Computed values

According to r²SCAN+rVV10, a short-circuited thin-film capacitor of (001)-oriented P4mm BaTiO3 contacted by the RuO2 planes of two SrRuO3(001) electrodes (17 cation planes thick, ending in BaO, cubic perovskite SrRuO3 strained to fit the film, abrupt single-domain model, with Ca in place of all the outermost cations at its top interface, polarized away from the top interface, at the interface that the polarization points away from) (remark: not checked against measurements) has a distance along the interface normal from the film's last cations to the 1st electrode layer of 2.03 angstrom, a buckling of the first electrode layer of 0.00 angstrom, a σ_Bader (electrode half next to the interface) of -1.23 e/nm², a mean O Bader charge (outermost O sites of the film) of -1.14 e and a maximum protrusion of film oxygen beyond the film's outermost cations of 0.13 angstrom.
According to r²SCAN+rVV10, an orthorhombic (Pca2_1) Hf0.5Zr0.5O2(111) ferroelectric capacitor with Ti(0001) electrodes at zero bias (6 cation planes thick, ordered alloy, hcp Ti strained to fit the film, abrupt single-domain model, polarization counted from cubic fluorite, at the interface that the polarization points away from) (remark: not checked against measurements; the electrode is strained by up to 7.9%; an electrode reconstructed) has a distance along the interface normal from the film's last cations to the 1st electrode layer of 2.98 angstrom, a buckling of the first electrode layer of 1.64 angstrom, a σ_Bader (electrode half next to the interface) of 4.20 e/nm², a mean O Bader charge (outermost O sites of the film) of -1.38 e and a maximum protrusion of film oxygen beyond the film's outermost cations of 1.49 angstrom.
According to r²SCAN+rVV10, an orthorhombic (Pca2_1) Hf0.5Zr0.5O2(111) ferroelectric capacitor with Ru(0001) electrodes at zero bias (6 cation planes thick, ordered alloy, hcp Ru strained to fit the film, abrupt single-domain model, polarization counted from cubic fluorite, with W in place of all the outermost cations and 1 O added for each outermost cation at its top interface, polarized toward the top interface, at the interface that the polarization points toward) (remark: not checked against measurements; the film became distorted at an interface; the film reconstructed here) has a distance along the interface normal from the film's last cations to the 1st electrode layer of 3.54 angstrom, a buckling of the first electrode layer of 0.12 angstrom, a σ_Bader (electrode half next to the interface) of 3.39 e/nm², a mean O Bader charge (outermost O sites of the film) of -0.94 e and a maximum protrusion of film oxygen beyond the film's outermost cations of 1.72 angstrom.
At the r²SCAN+rVV10 level, a wurtzite AlN(0001) film sandwiched between Co-terminated CoAl(001) electrodes under short-circuit conditions (8 cation planes thick, CsCl-type CoAl strained to fit the film, abrupt single-domain model, at the interface that the polarization points toward) (remark: not checked against measurements) shows a distance along the interface normal from the film's last cations to the 1st electrode layer of 1.84 angstrom, a buckling of the first electrode layer of 0.18 angstrom, a σ_Bader (electrode half next to the interface) of -6.20 e/nm², a mean N Bader charge (outermost N sites of the film) of -2.33 e and a maximum protrusion of film nitrogen beyond the film's outermost cations of -0.54 angstrom.
According to r²SCAN+rVV10, ferroelectric orthorhombic (Pca2_1) Hf0.5Zr0.5O2(001) sandwiched between TaN(110) electrodes under short-circuit conditions (8 cation planes thick, ordered alloy, rock-salt TaN strained to fit the film, abrupt single-domain model, polarization counted from cubic fluorite, at the interface that the polarization points toward) (remark: not checked against measurements; the film reconstructed here) has a distance along the interface normal from the film's last cations to the 1st electrode layer of 2.23 angstrom, a buckling of the first electrode layer of 0.67 angstrom, a σ_Bader (electrode half next to the interface) of 0.33 e/nm², a mean O Bader charge (outermost O sites of the film) of -1.33 e and a maximum protrusion of film oxygen beyond the film's outermost cations of 1.01 angstrom.
According to r²SCAN+rVV10, ferroelectric orthorhombic (Pca2_1) HfO2(001) sandwiched between CoAl(110) electrodes under short-circuit conditions (8 cation planes thick, CsCl-type CoAl strained to fit the film, abrupt single-domain model, polarization counted from cubic fluorite, at the interface that the polarization points away from) (remark: not checked against measurements; the electrode is strained by up to 7.3%) has a distance along the interface normal from the film's last cations to the 1st electrode layer of 2.83 angstrom, a buckling of the first electrode layer of 0.85 angstrom, a σ_Bader (electrode half next to the interface) of 4.71 e/nm², a mean O Bader charge (outermost O sites of the film) of -1.45 e and a maximum protrusion of film oxygen beyond the film's outermost cations of 1.43 angstrom.
According to r²SCAN+rVV10, a shorted capacitor of wurtzite Al0.67Sc0.33N (0001) between N-ended TaN(111) electrodes (8 cation planes thick, ordered alloy with zigzag chains of the rarer cation, rock-salt TaN strained to fit the film, abrupt single-domain model, at the interface that the polarization points toward) (remark: not checked against measurements; the electrode is strained by up to 5.4%; an electrode reconstructed) has a distance along the interface normal from the film's last cations to the 1st electrode layer of 1.98 angstrom, a buckling of the first electrode layer of 0.08 angstrom, a σ_Bader (electrode half next to the interface) of -4.09 e/nm², a mean N Bader charge (outermost N sites of the film) of -2.22 e and a maximum protrusion of film nitrogen beyond the film's outermost cations of -0.48 angstrom.
At the r²SCAN+rVV10 level, a short-circuited thin-film capacitor of (001)-oriented P4mm PbTiO3 contacted by the RuO2 planes of two SrRuO3(001) electrodes (13 cation planes thick, ending in PbO, cubic perovskite SrRuO3 strained to fit the film, abrupt single-domain model, at the interface that the polarization points away from) (remark: not checked against measurements) shows a distance along the interface normal from the film's last cations to the 1st electrode layer of 2.28 angstrom, a buckling of the first electrode layer of 0.11 angstrom, a σ_Bader (electrode half next to the interface) of -0.04 e/nm², a mean O Bader charge (outermost O sites of the film) of -1.11 e and a maximum protrusion of film oxygen beyond the film's outermost cations of 0.26 angstrom.
At the r²SCAN+rVV10 level, a short-circuited Rh(111)/wurtzite AlN(0001)/Rh(111) capacitor (8 cation planes thick, fcc Rh strained to fit the film, abrupt single-domain model, at the interface that the polarization points toward) (remark: not checked against measurements) shows a distance along the interface normal from the film's last cations to the 1st electrode layer of 2.37 angstrom, a buckling of the first electrode layer of 0.09 angstrom, a σ_Bader (electrode half next to the interface) of -6.13 e/nm², a mean N Bader charge (outermost N sites of the film) of -2.36 e and a maximum protrusion of film nitrogen beyond the film's outermost cations of -0.61 angstrom.
According to r²SCAN+rVV10, a short-circuited Mo(110)/wurtzite AlN(0001)/Mo(110) capacitor (12 cation planes thick, bcc Mo strained to fit the film, abrupt single-domain model, at the interface that the polarization points toward) (remark: not checked against measurements) has a distance along the interface normal from the film's last cations to the 1st electrode layer of 2.59 angstrom, a buckling of the first electrode layer of 0.14 angstrom, a σ_Bader (electrode half next to the interface) of -4.02 e/nm², a mean N Bader charge (outermost N sites of the film) of -2.39 e and a maximum protrusion of film nitrogen beyond the film's outermost cations of -0.61 angstrom.
According to r²SCAN+rVV10, an orthorhombic (Pca2_1) HfO2(111) ferroelectric capacitor with Ru(0001) electrodes at zero bias (6 cation planes thick, hcp Ru strained to fit the film, abrupt single-domain model, polarization counted from cubic fluorite, at the interface that the polarization points toward) (remark: not checked against measurements) has a distance along the interface normal from the film's last cations to the 1st electrode layer of 2.79 angstrom, a buckling of the first electrode layer of 0.16 angstrom, a σ_Bader (electrode half next to the interface) of -0.80 e/nm², a mean O Bader charge (outermost O sites of the film) of -1.27 e and a maximum protrusion of film oxygen beyond the film's outermost cations of 0.79 angstrom.
According to r²SCAN+rVV10, a short-circuited Al(111)/wurtzite Al0.67Sc0.33N(0001)/Al(111) capacitor (12 cation planes thick, ordered alloy with zigzag chains of the rarer cation, fcc Al strained to fit the film, abrupt single-domain model, at the interface that the polarization points away from) (remark: not checked against measurements; an electrode reconstructed) has a distance along the interface normal from the film's last cations to the 1st electrode layer of 2.59 angstrom, a buckling of the first electrode layer of 0.89 angstrom, a σ_Bader (electrode half next to the interface) of 5.66 e/nm², a mean N Bader charge (outermost N sites of the film) of -2.29 e and a maximum protrusion of film nitrogen beyond the film's outermost cations of 0.57 angstrom.